Crystal; Method; Differential O adsorption energy at the final coverage [eV]; Mean ΔE_ads per adsorbed O atom [eV]
atomic oxygen on the W(110) surface following a 100 L O₂ exposure at 350 K; the mean of r2SCAN and BEEF-vdW; -3.38; -3.85